PBEsol gives Bi₂RuFeO₆ (R3, no. 146) (under biaxial strain of -1% in the (0001) plane) a perpendicular strain ε⊥ along the (0001) normal of 1.997 %. PBEsol predicts that PbBi₂TiO₆ (R3, no. 146) (under biaxial strain of +1% in the (0001) plane) has a perpendicular strain ε⊥ along the (0001) normal of -1.722 %.